At the r²SCAN+U level, NiSe₂O₅ in Pbcn shows a VB1–VB2 splitting in the spin channel of the VBM of 0.15 eV.